Calculated properties

crystal & space group & method & remark & energy relative to the composition-weighted average of MoV$_3$O$_8$ and MoTa$_3$O$_8$ in their Cm forms [meV per atom] \\
\hline
MoTaV$_2$O$_8$ & Cm & SevenNet-0 (machine-learned potential) & doubtful: the cell and its end members may not have kept one structure & -94.71 \\